First-principles data

crystal	space group	system	method	result
La3CuSiSe7	P63, no. 173	-	PBEsol	volume 24.6 Å³ per atom
Zr8W intermetallic	I4/mmm, no. 139	-	PET-OMAD-S (machine-learned potential)	volume 21.2 Å³ per atom
In6Al2O	Fm-3m	on the lattice of Y6Al2O	r2SCAN	density of states within about 0.2 eV of the Fermi level 0.436 states/eV per atom
Ga2Al4As5P	P3m1, no. 156	-	r2SCAN	volume 22.4 Å³ per atom
CrPt5 intermetallic	P4/mmm, no. 123	+1% equibiaxial strain in (001)	PBEsol	strain normal to the (001) plane -1.083 %
NbSn3S3Se5	P3m1	at 1 GPa	HSE06+D3(BJ)	calculated band gap 0.00 eV
hafnium zirconium molybdenum silicide HfZr3Mo2Si4	Cm, no. 8	-	HSE06	density of states within about 0.4 eV of the Fermi level 0.275 states/eV per atom
CoPdSi2	Pmc21	on the lattice of PtPdSi2	r2SCAN	calculated band gap 0.00 eV